DFT results

Nb2IrB2 (Immm) by r²SCAN => interband ε_2 averaged over 800–2500 nm 45
LaYCuAg (P4mm) by r²SCAN => λ at the reflectance dip 520 nm, minimum reflectance of the dip 42 %
Nb₂W₃ (I4/mmm) by r²SCAN => plasma frequency ω_p 7.06 eV, Fermi velocity v_F (rms) 8.19 ×10⁵ m/s, bulk resistivity × electron mean free path 8.54 ×10⁻¹⁶ Ω m², minimum plasma frequency 6.31 eV, maximum Drude plasma frequency 7.40 eV, figure of merit ρλ along the optimal transport axis 7.73 ×10⁻¹⁶ Ω m²
C₁₆H₁₄N₄ (P2₁/c) by r2SCAN+rVV10 => formation enthalpy 0.07 eV per atom
MgHgI₃ (C2/m) by r2SCAN+rVV10 => theoretical minimum direct band gap 1.95 eV, theoretical E_g (with SOC) 1.74 eV
HoNi2Ge2 (I4/mmm) by r²SCAN => mean atoms-in-molecules (AIM) basin volume for Ho 15.9 Å³, mean atoms-in-molecules (AIM) basin volume for Ni 13.7 Å³, mean atoms-in-molecules (AIM) basin volume for Ge 17.7 Å³
NiRhB (Fdd2) by r²SCAN => occupation n_3d per Ni atom 8.8, normalized first moment of the occupied Ni 3d projected density of states about E_F -1.65 eV, occupation n_4d per Rh atom 8.2, normalized first moment of the occupied Rh 4d projected density of states about E_F -3.51 eV, occupation n_2p per B atom 2.5, normalized first moment of the occupied B 2p projected density of states about E_F -4.55 eV
V2AtCl5 (Pm) by r2SCAN+U+rVV10 => volume 27.1 Å³ per atom
Cs₃NdTm₂Se₆ (C2/m) by r2SCAN+rVV10 => mean atoms-in-molecules (AIM) basin volume for Cs 36.7 Å³, mean atoms-in-molecules (AIM) basin volume for Nd 20.0 Å³, mean atoms-in-molecules (AIM) basin volume for Tm 15.5 Å³, mean atoms-in-molecules (AIM) basin volume for Se 37.1 Å³
ZrTaAs (I4/mmm) by r²SCAN => interband imaginary permittivity ε″ at 0.5 eV 45, interband imaginary permittivity ε″ at 0.75 eV 32, interband imaginary permittivity ε″ at 1 eV 37, interband imaginary permittivity ε″ at 1.25 eV 31, interband imaginary permittivity ε″ at 1.5 eV 24, interband imaginary permittivity ε″ at 2 eV 22
Ca₃Ni₆GaB₂ (R-3m) by r²SCAN (remark: metallic, and in good metals electrons carry most of the heat) => B/G ratio 2.06, v_l 5.60 km/s, transverse acoustic velocity 3.04 km/s, mean sound velocity v_m 3.39 km/s, characteristic Debye temperature Θ 423 K, minimum lattice contribution to the thermal conductivity 1.1 W/(m K)
K₇O₂ICl₂ (I4/mmm) by r2SCAN+rVV10 => theoretical SOC-corrected minimum direct gap 1.20 eV
Mg₅PtIn (P4/mmm) by r²SCAN => energy width ΔE of the hyperbolic window 0.00 eV, interband ε_2 averaged over 800–2500 nm 36
Cu6Hg3As4S12 (R3) by r2SCAN shifted to the HSE06 gap => refractive index in the long-wavelength limit 3.08, electronic contribution to the dielectric constant 9.48, refractive index at 589 nm 3.51, long-wavelength refractive-index anisotropy 0.001, double refraction for 589 nm light 0.053, E_onset (direct absorption, α = 1/μm) 1.28 eV
YAl₂ (yttrium dialuminide) (P6₃/mmc) by r²SCAN => λ at the reflectance dip 740 nm, minimum reflectance of the dip 52 %
TiV₃Al₂ (P4/nmm) by r²SCAN => net magnetic moment μ 0.00 μB per atom